Computed values

## Cu2 Nb3 Sb6 Ta1 [Fmm2, #42]
optB86b-vdW results
remark: doubtful: it includes the strain energy of another functional's geometry
mixing energy relative to CuNb<sub>2</sub>Sb<sub>3</sub> and CuTa<sub>2</sub>Sb<sub>3</sub> in the P-4m2 structure: -0.902 meV per atom